non-crystalline HfO$_2$ layer over a non-crystalline SiO$_2$ underlayer, O atom (bonded to 4 Hf at 2.07 to 2.31 Å; 5.6 Å into the amorphous HfO2 from the interface) in a stack by PBEsol ΔSCF on HSE06 geometries (remark: atoms' shifts narrowly missed their lab check; one small model of the interface) -> core-level O 1s binding-energy shift (relative to the mean line inside the amorphous HfO2) -0.04 eV, initial-state part of the O 1s shift (relative to the mean line inside the amorphous HfO2) 0.02 eV, final-state (screening) part of the O 1s shift (relative to the mean line inside the amorphous HfO2) -0.06 eV
Si at the (530)[001] Σ17 symmetric tilt GB in bcc Mo, substituting for Mo 0.5 Å from the boundary plane, one solute atom per 0.87 nm² by r2SCAN (remark: this method missed its lab check) -> segregation energy from a substitutional site in bulk Mo (negative if bound) -0.64 eV
single copper adatom on W(110) whose surface layer is a quarter Pd by r2SCAN+rVV10 (remark: the added element's arrangement is assumed) -> energy change on exchange with a surface atom -0.344 eV
2H-tungsten diselenide, cadmium at the tungsten position (Cd$_{\mathrm{W}}$), with the pure elements as reservoirs by HSE06 (remark: a hybrid suits this metal reservoir poorly; not checked against measurements) -> formation energy with Fermi level in mid gap 4.62 eV, most stable charge with Fermi level in mid gap -1 e, formation energy with Fermi level at valence band top (charge 0) 4.97 eV, formation energy with Fermi level at valence band top (charge -1) 5.37 eV, formation energy with Fermi level at valence band top (charge -2) 6.58 eV
one Al adatom on unpassivated Si(100) with buckled Si–Si dimers in a p(2×2) arrangement by r2SCAN+rVV10 (remark: may depend on the cell and k-mesh) -> distance to the nearest Si atom (at its lowest site) 2.48 Å, height above the clean surface's outermost atom (at its lowest site) 1.10 Å, Bader charge (at its lowest site) 1.06 e, magnitude of its Hirshfeld spin moment (at its lowest site) 0.00 μB
gas-phase reaction ZnMe(NMe2) → ZnHMe + MeN=CH2 by transition-state theory on CCSD(T)//PBE0-D3(BJ) (remark: not checked against measurements) -> log10 of the high-pressure rate constant in s⁻¹ (200 °C) -6.0, log10 of the high-pressure rate constant in s⁻¹ (300 °C) -2.5, log10 of the high-pressure rate constant in s⁻¹ (400 °C) -0.1
the gas-phase dissociative electron attachment e⁻ + ZrOI2 → ZrOI⁻ + I by ωB97M-V//ωB97X-D3(BJ) (remark: not checked against measurements; includes a large, rough spin-orbit shift; spin-contaminated) -> thermochemical threshold energy at 0 K 1.97 eV
4H-silicon carbide, vanadium at the silicon position, 4H polytype, quasi-cubic (k) Si site, charge -1, 2 unpaired electrons, no free-carrier scattering, 1e20 defects/cm³, averaged over directions by HSE06 (partly with r2SCAN force constants) + T-matrix and Boltzmann transport (remark: the same calculation in r2SCAN missed its lab check on dopants that give free carriers; the defect's scattering is probably a little low; leaves out scattering by the defect's spin or reorientation; from a small supercell, whose images affect the defect strongly) -> lattice thermal conductivity at 300 K (free paths limited by boundaries to 20 nm) 26.6 W/(m K), lattice thermal conductivity at 300 K (free paths limited by boundaries to 100 nm) 58.8 W/(m K), lattice thermal conductivity at 300 K (free paths limited by boundaries to 1000 nm) 110 W/(m K)
amorphous Ga-Zn mixed oxide with a molar Ga-to-Zn ratio of 5:1, O atom (bonded to 2 Ga and 1 Zn at 1.85 to 1.91 Å), defect-free, quenched sample 2 by HSE06 on r2SCAN geometries (remark: such values missed their lab check; a learned potential made the glass) -> quadrupole coupling C_Q of ¹⁷O 5.72 MHz
polar orthorhombic ZrO$_2$ (space group 29) with cation-site Y at 6.25% and compensating O vacancies on 1.56% of the O sublattice, (001) film at +1% biaxial strain, one quasi-random Zr30Y2O63 cell, lowest unconstrained path found for polarization reversal in 32 formula units by HSE06 on r2SCAN+rVV10 geometries -> calculated band gap (at the transition state) 5.15 eV
e + TeF → Te+ + F- + e (ion-pair production, gas phase) by ωB97M-V//ωB97X-D3(BJ) (remark: not checked against measurements) -> thermochemical threshold energy at 0 K 9.16 eV
amorphous 10:1:1 indium-gallium-zinc oxide, Ga atom (with a share of the trapped electrons; neighbours O at 1.85 and 1.86 Å; nearest metal In at 2.90 Å; 2.86 Å from the defect) at an O vacancy holding one H (charge -1; as H on metal; the missing O was bonded to 3 In; nearest metals In at 2.1 Å, In at 2.2 Å, In at 2.4 Å, Ga at 2.9 Å and In at 3.5 Å) by r2SCAN (remark: a learned potential made the glass; it may ionize in a larger cell; metals trap two of the electrons, and in HSE06 such forms are almost never as stable as charge +1; includes a lasting rearrangement of the glass) -> gain of s electrons in the atom's sphere (relative to the same atom without the defect) 0.24
O vacancy in low-density a-InGaZnO$_4$ (density 5.24 g/cm³), mean over 5 sites with 1 In + 1 Ga + 1 Zn around the O site, Fermi level at the conduction band minimum, against ½O2 by HSE06 (remark: a learned potential made the glass; not checked against measurements) -> formation energy (charge 0) 3.33 eV
amorphous HfO$_2$ capacitor with Ti$_3$AlC(001) electrodes, O atom (bonded to 3 Hf at 2.04 to 2.19 Å and 1 Ti at 2.08 Å; 2.1 Å into the amorphous HfO2 from the electrode's outer plane) in a stack by LAK ΔSCF on r2SCAN geometries (remark: atoms' shifts narrowly missed their lab check; one small model of the interface; the stack's own moments are left out; the oxide's binding energies are probably too high) -> core-level O 1s binding energy (from the Fermi level, calibrated to one measured line) 531.43 eV
amorphous 1:1:2 indium-gallium-zinc oxide, Ga atom (bonded to 4 O; 3.40 Å from the defect) at an O vacancy (charge +2; the missing O was bonded to 1 In, 1 Ga and 2 Zn; nearest metals Zn at 2.4 Å, Zn at 2.4 Å, Ga at 2.6 Å, Zn at 3.3 Å and Ga at 3.4 Å) by r2SCAN (remark: not checked against measurements; a learned potential made the glass; includes a lasting rearrangement of the glass; without the cell's charged background, about 0.2 eV higher per unit of positive charge; with the core hole its sign may differ) -> initial-state Ga 1s binding-energy shift (relative to its element's mean in the defect-free film) 0.30 eV, initial-state Ga 1s binding-energy shift (relative to the same atom without the defect) -0.28 eV
wurtzite GaN with Sr on 12.5% of the cation sites and Zr on 12.5% of the cation sites, stress-free, one quasi-random Ga36Sr6Zr6N48 cell by PBEsol (remark: not checked against measurements) -> electromechanical coupling kt² 3.1 %